With r2SCAN meta-GGA, we obtain for SrAu2Al2 (P4/nmm) a phonon cutoff frequency of 282 cm-1, an average phonon frequency of 147 cm-1, a θD (from mean phonon frequency) of 281 K, a width of the largest phonon bandgap of 95 cm-1, a zero-point vibrational energy (ZPVE) of 27.3 meV/atom and a cV(298 K) of 0.221 J/g·K.
Calculations on monoclinic Gd2WO6 (P2/c) with r2SCAN meta-GGA yield a phonon cutoff frequency of 846 cm-1, a frequency of the highest longitudinal optical (LO) mode at the Γ point of 844 cm-1, an average phonon frequency of 348 cm-1, a θD (from mean phonon frequency) of 668 K, a width of the largest phonon bandgap of 32 cm-1 and a zero-point vibrational energy (ZPVE) of 64.7 meV/atom.